First-principles data

When Y5PdTe4 (I4/m) is calculated with r²SCAN+rVV10, the compression modulus is 60 GPa.
We ran r²SCAN+rVV10 shifted to the HSE06 gap on SrCd5Cl12 (C2/m) and found that its photon energy at which the direct absorption coefficient reaches 1 μm⁻¹ is 5.16 eV, its calculated optical absorption onset relative to E_g is 0.17 eV, its photon energy at which the direct absorption coefficient reaches 10 μm⁻¹ is 5.92 eV, its linear absorption coefficient (direct transitions, 589 nm) is 0.00 per μm and its limiting efficiency of a 0.5-micrometre-thick solar cell based on the direct absorption spectrum is 0.0 %.
When ZrAuAl (Pnma) is calculated with r2SCAN, the average QTAIM atomic volume of Zr is 15.3 Å³, the average QTAIM atomic volume of Au is 31.2 Å³ and the average QTAIM atomic volume of Al is 8.9 Å³.
We ran HSE06 on C15H15Hf (P6_3/m) and found that its largest sphere-integrated Hf moment magnitude is 0.34 Bohr magnetons.